First-principles data

Compound  System  Theory  Remark  Result
native copper oxide modeled as Cu2O(100) with 5.6 bridging OH nm⁻²  reaction O-H* + Ru(tmm)(CO)3 → O-Ru(CO)3(tmm·H)* (Ru(tmm)(CO)3 = tricarbonyl(trimethylenemethane)ruthenium) at a full inhibitor layer of butylphosphonic acid (bound by BuPO3H2 + OH* → PC4H10O3* + H2O; 5.6 per nm²), less one molecule per cell,, 1.43 nm² periodic slab, gas held at 10 Pa  transition-state theory on HSE06-D3(BJ)//r²SCAN+rVV10  not checked against measurements; from a constrained structure, not a true saddle; the final products' energy is unknown; the reference layer relaxed to a lower form; with estimated vibrations  log10 of the net turnover frequency in s⁻¹ at 150 °C, neglecting competing reactions -60.4; log10 of the net turnover frequency in s⁻¹ at 250 °C, neglecting competing reactions -49.0; log10 of the net turnover frequency in s⁻¹ at 350 °C, neglecting competing reactions -41.3
amorphous Ta2O5 with 4.7 OH per nm²  reaction O-H* + HfCl4 → O-HfCl3* + HCl at a full inhibitor layer of (dimethylamino)trimethylsilane (bound by SiMe3(NMe2) + H* → SiC3H9* + C2H7N; 3.9 per nm²), less one molecule per cell,, 1.27 nm² cell, gas at 10 Pa  transition-state theory on rev-vdW-DF2//r²SCAN+rVV10  not checked against measurements; one patch of a glass that a learned potential made; the slab has a lower form; with estimated vibrations  log10 of the net turnover frequency in s⁻¹ at 150 °C, neglecting competing reactions -4.3; log10 of the net turnover frequency in s⁻¹ at 250 °C, neglecting competing reactions -3.6; log10 of the net turnover frequency in s⁻¹ at 350 °C, neglecting competing reactions -3.1
amorphous Si3N4 with 4.3×10¹⁴ cm⁻² NH2 and 4.3×10¹⁴ cm⁻² NH  reaction Ru(tmm)(CO)3 → Ru(tmm)(CO)2* + CO (Ru(tmm)(CO)3 = tricarbonyl(trimethylenemethane)ruthenium) at a full inhibitor layer of hexafluoroacetylacetone (enol) (bound by Hhfac + NH2* → C5HO2F6* + NH3; 1.7 per nm²), less one molecule per cell,, 1.16 nm² periodic slab, gas held at 10 Pa  transition-state theory on optB88-vdW//r²SCAN+rVV10  not checked against measurements; an unconfirmed saddle; its edge-sharing tetrahedra may be unusually reactive; one patch of a glass that a learned potential made; the slab has a lower form; with estimated vibrations  log10 of the net turnover frequency in s⁻¹ at 150 °C, neglecting competing reactions -11.4; log10 of the net turnover frequency in s⁻¹ at 250 °C, neglecting competing reactions -9.2; log10 of the net turnover frequency in s⁻¹ at 350 °C, neglecting competing reactions -7.8
a-SiO2 with a Si-CH3 coverage of 4.1 nm⁻²  reaction Mo(CO)6 → MoC6O6(CH3)* (in which the surface's Si-C bond parts, with what it took from the surface in brackets), 1.45 nm² periodic slab, gas held at 10 Pa  transition-state theory on rev-vdW-DF2//r²SCAN+rVV10  this method missed its lab check on sticking probabilities; may include the release of crowding strain; one patch of a glass that a learned potential made; the slab may have a lower form; with estimated vibrations  log10 of the net turnover frequency in s⁻¹ at 150 °C, neglecting competing reactions -34.6; log10 of the net turnover frequency in s⁻¹ at 250 °C, neglecting competing reactions -27.8; log10 of the net turnover frequency in s⁻¹ at 350 °C, neglecting competing reactions -23.2; log10 of the net turnover frequency in s⁻¹ at 450 °C, neglecting competing reactions -19.8
clean (0001) facet of Ru  reaction [C4H9S]* + Ru(EtCp)(NC4H4) → EtCp* + [C4H9S]Ru(NC4H4) (Ru(EtCp)(NC4H4) = (ethylcyclopentadienyl)(pyrrolyl)ruthenium) at a full inhibitor layer of butanethiol (bound by BuSH → C4H9S* + ½ H2; 5.7 per nm²), less one molecule per cell,, 1.57 nm² periodic slab, gas held at 10 Pa  transition-state theory on rev-vdW-DF2//r²SCAN+rVV10  not checked against measurements; an inhibitor lifts off the surface, over an unknown barrier; from a constrained structure, not a true saddle; includes a rearrangement of the surface; the final products' energy is unknown; the top may be a constrained point on the way into the layer; with estimated vibrations  log10 of the net turnover frequency in s⁻¹ at 150 °C, neglecting competing reactions -31.9; log10 of the net turnover frequency in s⁻¹ at 250 °C, neglecting competing reactions -26.1; log10 of the net turnover frequency in s⁻¹ at 350 °C, neglecting competing reactions -22.0
non-crystalline Al2O3 with 7.2 surface OH groups per square nanometer  reaction O-H* + AlMe3 → O-AlMe2* + CH4 (AlMe3 = trimethylaluminium) at a full inhibitor layer of bis(dimethylamino)dimethylsilane (bound by SiMe2(NMe2)2 + H* → SiC4H12N* + C2H7N; 1.8 per nm²), less one molecule per cell,, 1.11 nm² periodic slab, gas held at 10 Pa  transition-state theory on HSE06-D3(BJ)//r²SCAN+rVV10  not checked against measurements; one patch of a glass that a learned potential made; the slab has a lower form; with estimated vibrations  log10 of the net turnover frequency in s⁻¹ at 150 °C, neglecting competing reactions 3.3; log10 of the net turnover frequency in s⁻¹ at 250 °C, neglecting competing reactions 4.4; log10 of the net turnover frequency in s⁻¹ at 350 °C, neglecting competing reactions 4.4
clean (110) facet of W  reaction Hf(OiPr)4 → C12H27HfO4* + H* (by C-H scission; Hf(OiPr)4 = tetraisopropoxohafnium) at a full inhibitor layer of acetylacetone (enol) (bound by Hacac → C5H7O2* + ½ H2; 2.7 per nm²), 1.48 nm² periodic slab, gas held at 10 Pa  transition-state theory on rev-vdW-DF2//r²SCAN+rVV10  not checked against measurements; assumes that the H is carried off; with estimated vibrations  log10 of the net turnover frequency in s⁻¹ at 150 °C, neglecting competing reactions -22.8; log10 of the net turnover frequency in s⁻¹ at 250 °C, neglecting competing reactions -19.7; log10 of the net turnover frequency in s⁻¹ at 350 °C, neglecting competing reactions -17.6
AlN(0001) with three NH2 and one NH3 per four surface Al atoms  reaction RuCpEt(CO)2 → Ru(C5H5)Et(CO)* + CO (RuCpEt(CO)2 = dicarbonyl(cyclopentadienyl)(ethyl)ruthenium), 1.00 nm² periodic slab, gas held at 10 Pa  transition-state theory on HSE06-D3(BJ)//r²SCAN+rVV10  r2SCAN+rVV10 missed its lab check on sticking probabilities; a lower path may exist; the polar slab has an unscreened field  log10 of the net turnover frequency in s⁻¹ at 150 °C, neglecting competing reactions -18.7; log10 of the net turnover frequency in s⁻¹ at 250 °C, neglecting competing reactions -15.1; log10 of the net turnover frequency in s⁻¹ at 350 °C, neglecting competing reactions -12.7; log10 of the net turnover frequency in s⁻¹ at 450 °C, neglecting competing reactions -10.9
clean TiN(100)  reaction Hf(NMe2)4 → C8H23HfN4* + H* (by C-H scission, on the surface's metal atoms; Hf(NMe2)4 = tetrakis(dimethylamido)hafnium) at a full inhibitor layer of acetic acid (bound by AcOH → C2H3O2* + ½ H2; 5.6 per nm²), 1.78 nm² periodic slab, gas held at 10 Pa  transition-state theory on rev-vdW-DF2//r²SCAN+rVV10  not checked against measurements; from a constrained structure, not a true saddle; its electronic state is in doubt; the final products' energy is unknown; with estimated vibrations  log10 of the net turnover frequency in s⁻¹ at 150 °C, neglecting competing reactions -40.0; log10 of the net turnover frequency in s⁻¹ at 250 °C, neglecting competing reactions -33.8; log10 of the net turnover frequency in s⁻¹ at 350 °C, neglecting competing reactions -29.6
clean (110) facet of Mo  reaction [C4H10O3P]* + Mo(cht)(CO)3 → [C4H10O3P]Mo(cht)(CO)2* + CO (Mo(cht)(CO)3 = tricarbonyl(cycloheptatriene)molybdenum) at a full inhibitor layer of butylphosphonic acid (bound by BuPO3H2 → PC4H10O3* + ½ H2; 5.9 per nm²), 1.54 nm² periodic slab, gas held at 10 Pa  transition-state theory on r²SCAN+rVV10  not checked against measurements; from a constrained structure, not a true saddle; the final products' energy is unknown; with estimated vibrations  log10 of the net turnover frequency in s⁻¹ at 150 °C, neglecting competing reactions -83.4; log10 of the net turnover frequency in s⁻¹ at 250 °C, neglecting competing reactions -68.3; log10 of the net turnover frequency in s⁻¹ at 350 °C, neglecting competing reactions -58.0
clean (0001) facet of Co  reaction Ru(dmbd)(CO)3 → C9H9O3Ru* + H* (by C-H scission; Ru(dmbd)(CO)3 = tricarbonyl(2,3-dimethylbutadiene)ruthenium), 0.84 nm² periodic slab, gas held at 10 Pa  transition-state theory on rev-vdW-DF2//r²SCAN+rVV10  this method missed its lab check on sticking probabilities; assumes that the H is carried off; crowded by its periodic images; with estimated vibrations  log10 of the net turnover frequency in s⁻¹ at 150 °C, neglecting competing reactions 4.2; log10 of the net turnover frequency in s⁻¹ at 250 °C, neglecting competing reactions 4.1; log10 of the net turnover frequency in s⁻¹ at 350 °C, neglecting competing reactions 4.1; log10 of the net turnover frequency in s⁻¹ at 450 °C, neglecting competing reactions 4.1
hydroxylated ZrO2(-111) in the monoclinic phase, with 4.5 bridging OH/nm²  reaction O-H* + Ru(tmm)(CO)3 → O-Ru(CO)3(tmm·H)* (Ru(tmm)(CO)3 = tricarbonyl(trimethylenemethane)ruthenium) at a full inhibitor layer of acetic acid (bound by AcOH + OH* → C2H3O2* + H2O; 4.5 per nm²), less one molecule per cell,, 1.33 nm² periodic slab, gas held at 10 Pa  transition-state theory on ωB97M-V//r²SCAN+rVV10  not checked against measurements; the product can fall back, so it assumes a further step that takes 1 s; with estimated vibrations  log10 of the net turnover frequency in s⁻¹ at 150 °C, neglecting competing reactions -14.1; log10 of the net turnover frequency in s⁻¹ at 250 °C, neglecting competing reactions -13.6; log10 of the net turnover frequency in s⁻¹ at 350 °C, neglecting competing reactions -13.6
H–Si(110) (every top-layer Si singly H-terminated)  reaction Si-H* + PCl3 → Si-PCl2* + HCl, 1.25 nm² periodic slab, gas held at 10 Pa  transition-state theory on r²SCAN+rVV10  this method missed its lab check on sticking probabilities; with estimated vibrations  log10 of the net turnover frequency in s⁻¹ at 150 °C, neglecting competing reactions -20.0; log10 of the net turnover frequency in s⁻¹ at 250 °C, neglecting competing reactions -16.0; log10 of the net turnover frequency in s⁻¹ at 350 °C, neglecting competing reactions -13.3; log10 of the net turnover frequency in s⁻¹ at 450 °C, neglecting competing reactions -11.3
non-crystalline HfO2 with 6.7 surface OH groups per square nanometer  reaction O-[C4H12NSi]* + HfCp2Cl2 → O-Hf(C5H5)2Cl* + [C4H12NSi]Cl (HfCp2Cl2 = dichlorobis(cyclopentadienyl)hafnium) at a full inhibitor layer of bis(dimethylamino)dimethylsilane (bound by SiMe2(NMe2)2 + H* → SiC4H12N* + C2H7N; 1.7 per nm²), less one molecule per cell,, 1.19 nm² periodic slab, gas held at 10 Pa  transition-state theory on ωB97M-V//r²SCAN+rVV10  not checked against measurements; an unconfirmed saddle; one patch of a glass that a learned potential made; with estimated vibrations  log10 of the net turnover frequency in s⁻¹ at 150 °C, neglecting competing reactions -14.7; log10 of the net turnover frequency in s⁻¹ at 250 °C, neglecting competing reactions -10.0; log10 of the net turnover frequency in s⁻¹ at 350 °C, neglecting competing reactions -8.4
clean (111) facet of Pt  reaction MoO2Cl2 → MoO2Cl* + Cl* at a full inhibitor layer of 3-hexyne (bound by hexyne → C6H9* + ½ H2; 3.0 per nm²), 1.67 nm² periodic slab, gas held at 10 Pa  transition-state theory on rev-vdW-DF2//r²SCAN+rVV10  not checked against measurements; an unconfirmed saddle; the product can fall back, so it assumes a further step that takes 1 s; with estimated vibrations  log10 of the net turnover frequency in s⁻¹ at 250 °C, neglecting competing reactions -26.0; log10 of the net turnover frequency in s⁻¹ at 400 °C, neglecting competing reactions -23.1; log10 of the net turnover frequency in s⁻¹ at 550 °C, neglecting competing reactions -21.2
clean (111) facet of Cu  reaction [C12H28NSi]* + Hf(NMe2)4 → NMe2* + [C12H28NSi]Hf(NMe2)3* (Hf(NMe2)4 = tetrakis(dimethylamido)hafnium) at a full inhibitor layer of (dimethylamino)dimethyl(octyl)silane (bound by SiMe2(nOct)(NMe2) → SiC12H28N* + ½ H2; 1.3 per nm²), 1.48 nm² periodic slab, gas held at 10 Pa  transition-state theory on rev-vdW-DF2//r²SCAN+rVV10  not checked against measurements; an unconfirmed saddle; the product can fall back, so it assumes a further step that takes 1 s; with estimated vibrations  log10 of the net turnover frequency in s⁻¹ at 150 °C, neglecting competing reactions -25.8; log10 of the net turnover frequency in s⁻¹ at 250 °C, neglecting competing reactions -24.4; log10 of the net turnover frequency in s⁻¹ at 350 °C, neglecting competing reactions -23.5